## pristine Si(100) in the p(2×2) buckled-dimer reconstruction after an uptake of 3.4 Cl atoms nm⁻², recoil ejection of Cl from the surface, kick along the outward normal to the Cl atom, which has 1 Cl-Si bond to the surface and is outermost, 1.18 nm² cell at 0 K
RPBE on r²SCAN geometries results
remark: the same calculation in r2SCAN missed its lab check on differences between elements' cohesive energies
unrelaxed binding energy of Cl (cost of removal as a neutral atom, all atoms fixed): 3.82 eV